First-principles data

r²SCAN+rVV10 run on vacuum-separated HfO2 (011) slab containing 8 cation planes and constructed from the non-centrosymmetric orthorhombic structure (space group Pca2_1), polar axis c, at -3% biaxial strain, bare (remark: not checked against measurements; includes the effect of the field from its faces' net charge; it may have no barrier to the lower form; only metastable) finished: surface excess energy per unit area, averaged over both sides and referenced to the equally strained crystal = 2.502 J/m2, relative energy (unstrained monoclinic P21/c bulk taken as zero) = 807.4 meV per cation, E_rel with respect to the lowest minimum located for this film = 226 meV per cation